{"compound": "aqueous In-P scission with HCl as the etching species (In(OH)₂(H₂O)-PH₂ cluster for InP)", "system": "3 more waters included explicitly, 1 mol dm⁻³ etchant with its components already associated, metal first takes up the new ligand", "method": "PBE0-D3(BJ)/SMD//B3LYP-D4", "remark": "this method missed its lab check; the metal has fewer neighbors than in many solids, so may react far more easily than its film; the metal may hold too few waters; ωB97M-V's barriers on metals are below measured ones", "overall free-energy barrier ΔG‡ (25 °C, largest climb from the reactants or any earlier minimum) [kJ mol⁻¹]": 82.8, "decadic logarithm of the Eyring–Polanyi rate per bond in s⁻¹ at 25 °C with the pre-formed etchant complex at 1 mol dm⁻³": -1.7}
{"compound": "amorphous oxide with a metal composition of In:Ga:Zn = 1:2:1", "system": "In atom (with a share of the trapped electrons; neighbours O at 2.10, 2.16, 2.28 and 2.45 Å; nearest metal Ga at 2.55 Å; 4.36 Å from the defect) at an O vacancy holding one H (charge -1; as H on metal; the missing O was bonded to 1 In, 1 Ga and 1 Zn; nearest metals In at 2.0 Å, Zn at 2.1 Å, Ga at 2.6 Å, Ga at 3.2 Å and Zn at 3.5 Å)", "method": "r2SCAN meta-GGA", "remark": "a learned potential made the glass; metals trap two of the electrons, and in HSE06 such forms are almost never as stable as charge +1; includes a lasting rearrangement of the glass", "increase in s-electron count within the atomic sphere relative to the same atom without the defect": 0.14}
{"compound": "conversion of [Si(OH)₄] to [Si(C₄H₅O₆)(OH)₃] in water with uptake of C₄H₆O₆ and release of H₂O", "system": "ligand, in any protonation state: L-tartrate", "method": "r2SCAN-D4/SMD//B3LYP-D4 with 12 explicit outer waters", "remark": "not checked against measurements, and ωB97M-V/SMD's mean absolute error on binding constants is 1.8 log units", "decadic logarithm of Keq at 25 °C": -0.2}
{"compound": "Ru(EtCp)2 adsorbed on Ru(0001), with a full layer of H in fcc hollows", "system": "non-dissociative adsorption, θ = 0.99 nm⁻²", "method": "r2SCAN+rVV10", "remark": "not checked against measurements", "adsorption energy, defined as E(adsorbate/surface) − E(surface) − E(free adsorbate) [eV]": -0.96}
{"compound": "pyridine adsorbed on Si(100)-(2×1), with one F on each dimer atom", "system": "non-dissociative adsorption, θ = 0.85 nm⁻²", "method": "r2SCAN+rVV10", "remark": "at best metastable, as a reacted form is lower in r2SCAN+rVV10", "shortest N_ads–Si_surf bond distance [Å]": 1.93, "largest C-N bond length change upon adsorption [Å]": 0.012, "largest change in C-C bond length on adsorption [Å]": -0.011}
{"compound": "Re₃Ge₇", "space_group": "Cmcm", "system": "crystal structure from r²SCAN, cell edges a, b, c in order of increasing length", "method": "r2SCAN meta-GGA", "average Fermi velocity [×10⁵ m/s]": 2.80}
{"compound": "gas-phase DI channel e⁻ + CoOCl₂ → 2e⁻ + CoCl₂⁺ + O", "method": "ωB97M-V//ωB97X-D3(BJ)", "remark": "not checked against measurements; unsure, as CCSD(T) disagrees", "thermochemical threshold at 0 K [eV]": 12.11}
{"compound": "amorphous SiO₂ with 4.1×10¹⁴ OH/cm²", "system": "tricarbonyl(trimethylenemethane)ruthenium adsorbed, 1.45 nm² supercell", "method": "transition-state theory on rev-vdW-DF2//r2SCAN+rVV10", "remark": "not checked against measurements; one patch of a glass that a learned potential made; the reference surface relaxed to a lower form; the slab has a lower form", "Arrhenius desorption activation energy of the intact molecule at 250 °C [eV]": 0.61, "decadic logarithm of the molecular desorption rate constant in s⁻¹ at 150 °C": 10.3, "decadic logarithm of the molecular desorption rate constant in s⁻¹ at 250 °C": 11.7, "decadic logarithm of the molecular desorption rate constant in s⁻¹ at 350 °C": 12.7}